Simulation summary

formula	case	method	remark	calculated Ē_IB − E_VBM of the lowest in-gap impurity band [eV]	calculated impurity band bottom of the lowest in-gap band, above the VBM [eV]	calculated upper edge of the lowest impurity band in the forbidden gap relative to the valence-band top [eV]	occupancy of the lowest in-gap impurity band [%]	Sb character of the lowest in-gap impurity band [%]	Sb-neighbor fraction of the lowest IB in the gap [%]
GaN (P63mc) with Sb on 2.78% of the N sites (1.2×10²¹ cm⁻³)	periodic array of neutral dopants, at the undoped r2SCAN lattice, no spin-orbit coupling	HSE06 on r²SCAN geometries	not checked against measurements	0.59	0.54	0.81	100	42	20